Computed values

the BiTaO₄ (010)/BiO₂ (100) interface was studied in r²SCAN+rVV10 with HSE06 band edges, where its valence band offset (BiTaO₄ relative to BiO₂) equals 0.14 eV and its conduction band offset (BiTaO₄ relative to BiO₂) equals 2.05 eV.
Within r²SCAN+rVV10, CuTe (001) grown on Bi₂O₂Se (101) (remark: this method failed a lab check: work of separation) is found to have an ideal work of separation of 0.32 J/m^2.
1L PdSe₂ contacted by NiSi₂ (110) was studied in r²SCAN+rVV10 with HSE06 band edges (remark: this method failed a lab check: a barrier's change between two contacts, against spectra), where its ΦBn equals 0.923 eV and its ΦBp equals 1.322 eV.
Within r²SCAN+rVV10 with HSE06 band edges, Pnma Sb2S3(100) on I-4 ZnAl2Se4(100) is found to have a valence band offset (Sb₂S₃ relative to ZnAl₂Se₄) of 0.60 eV and a conduction band offset (Sb₂S₃ relative to ZnAl₂Se₄) of -0.84 eV.
Si (001) covered by Zr₃Si₂, with segregated Sc was studied in r²SCAN with HSE06 band edges (remark: this method failed its lab check), where its ΦBn equals 0.19 eV and its ΦBp equals 0.93 eV.
the K₂SiF₆ (111)/Sb₂TeSe₂ (0001) interface was studied in r²SCAN+rVV10 with HSE06 band edges, where its valence band offset (K₂SiF₆ relative to Sb₂TeSe₂) equals -4.67 eV and its conduction band offset (K₂SiF₆ relative to Sb₂TeSe₂) equals 5.02 eV.
AuZn on O-terminated diamond(111) was studied in r²SCAN with HSE06 band edges (remark: this method failed its lab check), where its ΦBn equals 4.14 eV and its ΦBp equals 1.16 eV.
Within r²SCAN+rVV10, hexagonal C (0001) grown on Pd₄Se (001) is found to have an ideal work of separation of 0.85 J/m^2, a closest atomic contact across the interface of 2.30 Å and a work function difference (C minus Pd₄Se) of -0.23 eV.